Crystal & Symmetry & System & Theory & Result \\
\hline
GaAlTeS & P3m1 & (0001) plane strained biaxially by -0.8% & LDA & strain energy per atom 1.104 meV per atom; mean in-plane stress (negative in compression) -0.860 GPa \\
ordered AlP₀.₅As₀.₅ & P4̄m2 & uniaxial strain ε = -1.2% along [001] & LDA & strain energy per atom 0.760 meV per atom; uniaxial stress σ (positive in tension) -0.926 GPa \\
ordered BaS₀.₅Se₀.₅ & R3̄m & uniaxial strain ε = -0.8% along [0001] & PET-OMAD-S+D3(BJ) (machine-learned potential) & strain energy per atom 0.266 meV per atom; uniaxial stress σ (positive in tension) -0.312 GPa \\
TiSi₄C₅ & I4̄ & biaxially strained by +3.6% in the (001) plane, cell otherwise fixed & r²SCAN & strain energy per atom 39.70 meV per atom; mean in-plane stress (negative in compression) 15.13 GPa \\
KHS & P21/m & +2.4% biaxial strain in the (001) plane & PBEsol+D3 & strain energy per atom 2.592 meV per atom; mean in-plane stress (negative in compression) 0.833 GPa \\
GaAl₃N₃As & Pm & uniaxial strain ε = +1.6% along [100] & HSE06 & strain energy per atom 2.702 meV per atom; uniaxial stress σ (positive in tension) 4.165 GPa \\
Mg2Y3Sc & P4/mmm & +3% uniaxial strain along [100] & PET-OMAD-S (machine-learned potential) & strain energy per atom 1.038 meV per atom; uniaxial stress σ (positive in tension) 0.382 GPa \\
chalcopyrite CdSnAs₂ & - & biaxially strained by -1.5% in the (100) plane, cell otherwise fixed & PET-OMat-S (machine-learned potential) & strain energy per atom 4.129 meV per atom; mean in-plane stress (negative in compression) -1.573 GPa \\
InP & - & [110]–[001] shear strain: +2.4% & GFN1-xTB (tight binding) & strain energy per atom 1.595 meV per atom; shearing stress 0.807 GPa \\
ZrSi2C3 & Imm2 & -2.4% biaxial strain in the (100) plane & PET-MAD-S 1.6 (machine-learned potential) & strain energy per atom 17.89 meV per atom; mean in-plane stress (negative in compression) -10.20 GPa \\
HfTe & I4₁md & [110]–[001] shear strain: +6.75% & rev-vdW-DF2 & strain energy per atom 16.19 meV per atom; shearing stress 3.391 GPa \\
ordered Si₀.₂₅Ge₀.₇₅O₂ & P4̄ & (001) plane strained biaxially by -2.4% & MACE-MPA-0 (machine-learned potential) & strain energy per atom 2.169 meV per atom; mean in-plane stress (negative in compression) -0.847 GPa \\
Ag₂O₃ & Fdd2 & uniaxial strain ε = +1.5% along [001] & vdW-DF2 & strain energy per atom 0.302 meV per atom; uniaxial stress σ (positive in tension) 0.429 GPa \\
AgCu₅ & P4/mmm & uniaxial strain ε = +1.5% along [110] & EAM (force field) & strain energy per atom 0.763 meV per atom; uniaxial stress σ (positive in tension) 1.306 GPa \\
GeS₂ & I4̄2d & uniaxial strain ε = -2.4% along [110] & r²SCAN & strain energy per atom 1.100 meV per atom; uniaxial stress σ (positive in tension) -0.509 GPa \\
Ag₂SnPbBr₆ & Cm & (001) plane strained biaxially by +1% & PBEsol & strain energy per atom 0.561 meV per atom; mean in-plane stress (negative in compression) 0.255 GPa \\